DFT (r2SCAN) gives V_Si-mediated Sn_Si diffusion in SiC (4H, q=-2, unpaired electrons: 2) (remark: this method missed its lab check) a ΔE_m for migration in the (0 0 1) plane of 2.93 eV.
hybrid DFT (HSE06) predicts that the H_i defect in α-V2O5 (space group Pmmn, No. 59) has a transition level ε(+/0) measured from the VBM of 2.66 eV and a transition level ε(+/0) measured down from the CBM of 0.60 eV.
hybrid DFT (HSE06) predicts that the Mn_Ti defect in pyrochlore Ti2Tm2O7 (remark: 4f levels left out) has a transition level ε(2+/+) measured from the VBM of 0.06 eV, a transition level ε(2+/+) measured down from the CBM of 4.35 eV, a transition level ε(+/0) measured from the VBM of 0.16 eV, a transition level ε(+/0) measured down from the CBM of 4.25 eV, a transition level ε(0/-) measured from the VBM of 2.59 eV and a transition level ε(0/-) measured down from the CBM of 1.82 eV.
DD-RSH-CAM gives interstitial H in Sr2Hf3O8 (space group C2/m) a transition level ε(+/-) measured from the VBM of 5.53 eV and a transition level ε(+/-) measured down from the CBM of 2.11 eV.
hybrid DFT (HSE06) predicts that F on O's site in Ba2YTaO6 (space group I4/m) (site 8h at 0.24 0.29 0) (remark: further charges may be stable) has a transition level ε(+/0) measured from the VBM of 5.06 eV and a transition level ε(+/0) measured down from the CBM of 0.00 eV.
hybrid DFT (HSE06) predicts that the (10-11) facet of IrMn2Ba3O9 (space group R-3m, No. 166) (BaO termination above Ba, from the bulk band edges) has an E_vac − E_VBM of 3.64 eV.
DFT (r2SCAN) predicts that the (001) facet of LaSbO4 (space group P2_1/c, No. 14) (O termination above LaO, from the bulk band edges) has an E_vac − E_VBM of 6.05 eV.
r2SCAN+rVV10 gives the (001) facet of Bi2SnLa4 (space group I-42d, No. 122) (half a layer of Bi termination above 2 La) a specific surface energy of 1.00 J m⁻².
hybrid DFT (HSE06) predicts that the (110) facet of clinopyroxene NaGe2VO6 (GeO termination above O, from the bulk band edges) has an electron affinity of 3.43 eV.
r2SCAN with HSE06 band edges predicts that the Cl_O defect in delafossite ScCuO2 (space group R-3m, No. 166) (remark: further charges may be stable) has a transition level ε(+/-) measured from the VBM of 2.79 eV and a transition level ε(+/-) measured down from the CBM of 0.81 eV.
r2SCAN with HSE06 band edges predicts that the H_i defect in NiAs-type BaO (remark: further charges may be stable) has a transition level ε(+/-) measured from the VBM of 2.75 eV and a transition level ε(+/-) measured down from the CBM of 1.06 eV.
DFT (r2SCAN) gives the (100) facet of ZnSr2Si2O7 (space group P-42_1m, No. 113) (O termination above Sr, from the bulk band edges) an electron affinity of 2.36 eV.
r2SCAN+rVV10 predicts that the (0001) facet of La2CaSe3 (space group P-3m1, No. 164) (half a layer of Ca termination above Se) has an outward displacement of the outermost Ca atoms relative to the slab centre of -0.29 Å.
hybrid DFT (HSE06) predicts that the (10-14) facet of RuGaF6 (space group R-3, No. 148) (F termination above F and GaRuF2, from the bulk band edges) has an E_vac − E_VBM of 8.38 eV.
DFT (r2SCAN) predicts that the (001) facet of Fe9Cu9S16 (space group P-42m, No. 111) (Cu3Fe (out of Cu5Fe3) termination above 8 S) has a workfunction of 4.96 eV.
DFT (r2SCAN) gives the (100) surface of HfRhCuSn (space group F-43m) (ending in HfSn over RhCu) a workfunction of 3.61 eV.
r2SCAN with HSE06 band edges predicts that Al on Si's site in Cu2MgSiS4 (space group Pmn21) has a transition level ε(0/-) measured from the VBM of 0.21 eV and a transition level ε(0/-) measured down from the CBM of 2.85 eV.
DFT (r2SCAN) predicts that the (001) surface of LaRhGe3 (space group I4mm) (ending in Rh over 2 Ge) has a workfunction of 4.58 eV.
DFT (r2SCAN) predicts that a random substitutional alloy of In1.25Gd0.75O3 (space group Ia-3, No. 206) has an E_f of -2.51 eV atom⁻¹.
r2SCAN with HSE06 band edges gives the V_La defect in AlScLa2O6 (space group P2_1/c, No. 14) (at the defect's most favorable μ limit) (remark: further charges may be stable) a formation energy with the Fermi level at midgap of -0.27 eV.
DFT (r2SCAN) gives the (11-20) facet of VCu3Te3S (space group R3m, No. 160) (CuTe termination above CuVTeS) a specific surface energy of 0.56 J m⁻².
r2SCAN with HSE06 band edges gives the V_In defect in InAuZr (space group F-43m, No. 216) (at the defect's most favorable μ limit) an E_form at the VBM (q = +3) of 2.91 eV, an E_form at the VBM (q = +2) of 2.63 eV, an E_form at the VBM (q = +1) of 2.85 eV, an E_form at the VBM (q = 0) of 3.23 eV and an E_form at the VBM (q = -1) of 3.75 eV.
DFT (r2SCAN) gives a random alloy of Sr0.7Ca1.3CuO3 (space group Immm) an average magnitude of the local Cu spin moment (atomic spheres) of 0.47 μ_B.
DFT (r2SCAN) predicts that the (0001) facet of ε-W2C (C termination above 3 W and, on the other side, 3 W termination above 2 C) has a surface energy averaged over both terminations of 3.13 J m⁻² and a mean surface stress (f_xx + f_yy)/2 (tension positive) of 2.1 N/m.
hybrid DFT (HSE06) gives the Li_i–C_O center in α-quartz SiO2 (space group P3_221, No. 154) (remark: C_O–Li_i(+1) is lower with its parts further apart) a total spin moment for q = +1 of 2 μ_B.
r2SCAN+rVV10 predicts that the (110) facet of vacancy-ordered double perovskite Cs2TeBr6 (half a layer of Br termination above Cs2TeBr2, from the bulk band edges) has an E_vac − E_VBM of 6.47 eV.
r2SCAN+rVV10 predicts that the (10-11) surface of Hg5Te4S (space group R3m) (ending in half a plane of Hg over Te, Hg and S) has a workfunction of 4.20 eV.
DFT (r2SCAN) predicts that the (110) surface of MgIn2F4 (space group C2/c) (ending in In over F, from the bulk band edges) has an electron affinity of 2.70 eV.
hybrid DFT (HSE06) gives the Fe_i defect in ordered PbZr0.5Ti0.5O3 (space group R3m, No. 160) (remark: further charges may be stable) a transition level ε(4+/3+) measured from the VBM of 1.06 eV, a transition level ε(4+/3+) measured down from the CBM of 2.84 eV, a transition level ε(3+/2+) measured from the VBM of 1.90 eV, a transition level ε(3+/2+) measured down from the CBM of 1.99 eV, a transition level ε(2+/+) measured from the VBM of 2.70 eV and a transition level ε(2+/+) measured down from the CBM of 1.19 eV.
r2SCAN with HSE06 band edges gives the O_F defect in TaBaF7 (space group Pa-3, No. 205) (on the 24d position, fractional coordinates 0.1, 0.13, 0.77) a 300 K emission peak width (FWHM) for capture of a CBM electron by the 0 charge state of 0.90 eV.
r2SCAN with HSE06 band edges gives the Ga_Al defect in Al2O3 (space group Pna2_1, No. 33) (4a site at (0.18, 0.35, 0.2)) a transition level ε(0/2-) measured from the VBM of 6.56 eV and a transition level ε(0/2-) measured down from the CBM of 0.44 eV.
DFT (r2SCAN) predicts that the (001) facet of CuMnSrGe2 (space group I-4m2, No. 119) (half a layer of Sr termination above Ge) has a workfunction of 2.00 eV.